{"formula": "half-Heusler YNiBi", "sg": "F-43m", "xc": "PBE", "volume [Å³/atom]": 22.7}
{"formula": "NbTi4N5", "sg": "I4/mmm", "xc": "MACE-MPA-0 (machine-learned potential)", "volume [Å³/atom]": 9.8}
{"formula": "CdHgS2", "sg": "Cm", "xc": "GLLB-SC", "electron effective mass [m_e]": 0.10}
{"formula": "BeTeO4", "sg": "I-4", "case": "+5.4% shear strain between [100] and [001]", "xc": "HSE06@PBE", "calculated band gap [eV]": 4.67}
{"formula": "zinc-blende AlN", "case": "-1.6% biaxial strain in the (110) plane", "xc": "GW (G0W0@PBE)", "calculated band gap [eV]": 4.61, "measured": "unstrained AlN (zincblende, F-43m): band gap 5.4 eV (indirect)"}
{"formula": "ScTeCl", "case": "atomically thin sheet", "xc": "LDA", "ionization potential [eV]": 7.09}
{"formula": "OsZnBa2O6", "sg": "Fm-3m", "xc": "rev-vdW-DF2", "volume [Å³/atom]": 13.4}
{"formula": "gamma-Li3PO4", "case": "-2% biaxial strain in the (001) plane", "xc": "PBEsol", "energy relative to the unstrained cell [meV/atom]": 4.694, "mean in-plane stress, positive in tension [GPa]": -3.484}
{"formula": "Ti2C", "sg": "Fd-3m", "case": "+3% biaxial strain in the (001) plane", "xc": "PBE", "volume [Å³/atom]": 13.8}
{"formula": "PtSnS4", "sg": "C2/m", "case": "+2% biaxial strain in the (100) plane, other dimensions held", "xc": "LDA", "energy relative to the unstrained cell [meV/atom]": 10.46, "mean in-plane stress, positive in tension [GPa]": 4.077}
{"formula": "BN", "sg": "Fmm2", "case": "at 2 GPa", "xc": "rev-vdW-DF2", "lattice constant a [Å]": 2.509, "lattice constant b [Å]": 6.278, "lattice constant c [Å]": 4.335, "density [g/cm³]": 2.414, "mean distance to the nearest neighbour [Å]": 1.446, "shortest distance from N to its first shell of neighbours [Å]": 1.446, "measured": "BN (zincblende, F-43m) at ambient pressure: density 3.45 g/cm³ (298 K)"}
{"formula": "K3BrI2", "sg": "P-3m1", "xc": "PBE", "volume [Å³/atom]": 43.0}
{"formula": "ScYN2", "sg": "P4/mmm", "case": "-4.5% uniaxial strain along [100]", "xc": "PET-OMat-S (machine-learned potential)", "energy relative to the unstrained cell [meV/atom]": 28.56, "uniaxial stress, positive in tension [GPa]": -15.68}
{"formula": "Ni2Cu3", "sg": "C2/m", "case": "-1.2% biaxial strain in the (001) plane", "xc": "PBE", "remark": "doubtful", "density of states within about 0.2 eV of the Fermi level [states/eV per atom]": 0.738}
{"formula": "ordered Cs3SeI0.5Cl0.5", "sg": "P-6m2", "xc": "mBJ", "calculated band gap [eV]": 3.71}
{"formula": "NbSSe", "sg": "P-6m2", "xc": "LDA", "volume [Å³/atom]": 19.7}